[GLLB-SC] chalcopyrite CuBS2, -2.4% (001) biaxial strain: mh* (harmonic average over directions) = 0.702 mₑ
[SevenNet-0 (machine-learned potential)] Nb3WO8 (No. 12) (remark: doubtful: it relaxed to a cell whose proportions differ from the given one's by over 8%): K0 = 188 GPa
[LDA] PbGe2 (P-3m1): average DOS within approximately ±0.2 eV of the Fermi level = 0.103 states/eV per atom, GH = 31.34 GPa, VRH-averaged elastic modulus E = 78.51 GPa, elastic tensor component C11 = 98.46 GPa, elastic tensor component C12 = 31.42 GPa, elastic tensor component C13 = 27.32 GPa
[PBEsol] InAlGa2O6 (Cm): enthalpy of formation = -2.05 eV per atom